## In1 Pt2 Sc3 (P4/mmm, tetragonal)
MACE-MPA-0 (machine-learned potential) results
remark: without LO-TO splitting
highest zone-center phonon frequency: 235 cm-1

## ordered Ti0.5Zr0.5GeAs (P4mm, tetragonal)
HSE06 results
remark: without LO-TO splitting
highest zone-center phonon frequency: 266 cm-1

## Cd4 S6 Se1 Zn3 (R3m, rhombohedral), at 1 GPa
Stillinger-Weber (force field) results
remark: without LO-TO splitting
highest zone-center phonon frequency: 453 cm-1

## InSn (P4/mmm)
optPBE-vdW results
remark: without LO-TO splitting
highest zone-center phonon frequency: 82 cm-1

## Ca1 P1 Zn1 (C2/m, monoclinic), +1% uniaxial deformation along [010]
r²SCAN results
remark: without LO-TO splitting
highest zone-center phonon frequency: 287 cm-1

## I1 La1 O4 Y2 (P4/mmm, tetragonal), at the lattice parameters of LaSb2O4I
r²SCAN results
remark: without LO-TO splitting
highest zone-center phonon frequency: 552 cm-1

## CuCdAlS3 (Cm), -1% biaxial strain in the (001) plane
r²SCAN results
remark: without LO-TO splitting
highest zone-center phonon frequency: 472 cm-1

## Mg3BN3 (P4/mmm), +2.4% uniaxial strain along [110]
r²SCAN results
remark: without LO-TO splitting
highest zone-center phonon frequency: 1773 cm-1

## Bi1 I1 S2 Zn1 (C2/m, monoclinic)
r²SCAN results
remark: without LO-TO splitting
highest zone-center phonon frequency: 314 cm-1

## Au2 Hg1 S2 Se2 Si1 (C2, monoclinic)
r²SCAN results
remark: without LO-TO splitting
highest zone-center phonon frequency: 485 cm-1

## Y4S (R-3m)
MACE-MPA-0 (machine-learned potential) results
remark: without LO-TO splitting
highest zone-center phonon frequency: 274 cm-1

## Ba3 La1 (Fm-3m, cubic)
HSE06 results
remark: without LO-TO splitting
highest zone-center phonon frequency: 78 cm-1